Simulation summary

* the reaction Al(CH3CH(CH2)CH3)2(acac)* → Al(CH3CH(CH2)CH3)(acac)* + CH3CH(CH2)CH3* on Al/Rh-terminated RhAl(110), acac: acetylacetonate: harmonic transition-state theory on rev-vdW-DF2 (remark: this method missed its lab check on barriers; only an estimate, as no saddle converged) log10 of the forward rate constant in s⁻¹ (200 °C) 8.4, log10 of the forward rate constant in s⁻¹ (300 °C) 9.1, log10 of the forward rate constant in s⁻¹ (400 °C) 9.5, log10 of the backward rate constant in s⁻¹ (300 °C, per site at unit coverages) 4.0, log10 of the reaction probability per collision from the gas (300 °C) 0.0
* monoclinic ZrO2 of space group P21/c doped with Y (6.25% of cation sites) and Ge (3.12% of cation sites), compensated by vacancies on 1.56% of O sites, stress-free, Zr29Y2GeO63 SQS supercell, one configuration: HSE06 (remark: not checked against measurements) mean optical permittivity 4.40
* a Si dangling bond (backed by three C) near the interface of SiO2 on 4H-SiC(11-20), 0.8 Å into the 4H-SiC from interface 2, total charge 0, reaction: Si• + H2 → Si-H + H: r2SCAN (remark: one path at one site in one model; the H2 is bound to the site; only H's modes are counted; the same calculation in HSE06 missed its lab check) zero-point correction to the forward barrier (with hydrogen) -0.110 eV, zero-point correction to the forward barrier (with deuterium) -0.078 eV, zero-point correction to the reverse barrier (with hydrogen) -0.048 eV, zero-point correction to the reverse barrier (with deuterium) -0.034 eV, zero-point correction to the reaction energy (with hydrogen) -0.062 eV, zero-point correction to the reaction energy (with deuterium) -0.044 eV
* a 5-atom Ta cluster on bare GaN(10-10), lowest form found, unreacted with the surface: rev-vdW-DF2 (remark: the same calculation in r2SCAN+rVV10 missed its lab check; a larger cell may hold a lower, longer shape; rests on an intact structure that is metastable against reacting with the surface) binding energy per atom against isolated adatoms (positive if bound) 0.29 eV, energy to detach one atom as an isolated adatom 0.42 eV, energy per atom relative to the bulk metal 1.69 eV, binding energy per atom against free atoms (positive if bound) 6.57 eV, energy to split into adsorbed clusters of 3 and 2 atoms 2.27 eV